Simulation summary

Formula & Symmetry & Theory & Result \\
\hline
monoclinic Ag(O$_{2}$)F & P2$_{1}$ & r²SCAN+rVV10 & 4d orbital population per Ag atom (occupied states) 9.6; occupied Ag 4d band centre relative to the VBM -2.33 eV; 2p orbital population per O atom (occupied states) 3.9; occupied O 2p band centre relative to the VBM -5.96 eV; 2p orbital population per F atom (occupied states) 5.7; occupied F 2p band centre relative to the VBM -3.48 eV \\
triclinic MgCoFe$_{2}$Ti$_{3}$(PO$_{4}$)$_{6}$ & P1 & r²SCAN+U & 3d orbital population per Co atom (occupied states) 7.2; occupied Co 3d band centre relative to the VBM -3.99 eV; 3d orbital population per Fe atom (occupied states) 6.2; occupied Fe 3d band centre relative to the VBM -4.65 eV; 3d orbital population per Ti atom (occupied states) 2.0; occupied Ti 3d band centre relative to the VBM -4.64 eV \\
cubic nickel manganese telluride NiMnTe & F$\bar{4}$3m & r2SCAN meta-GGA & 5p orbital population per Te atom (occupied states) 4.7; Te 5p-band center vs. E$_{F}$ (occupied states) -5.11 eV \\
rhombohedral potassium silver tin iodide KAgSn$_{2}$I$_{6}$ & R3 & r²SCAN+rVV10 & 5p orbital population per Sn atom (occupied states) 1.7; 5p orbital population per I atom (occupied states) 5.4; occupied I 5p band centre relative to the VBM -2.51 eV \\